Calculated properties

[PET-MAD-S 1.6+D3(BJ) (machine-learned potential)] orthorhombic CaZnMg2O4 in #25: mixing energy relative to CaMgO2 and ZnMgO2 in the Pmmn structure = 28.65 meV per atom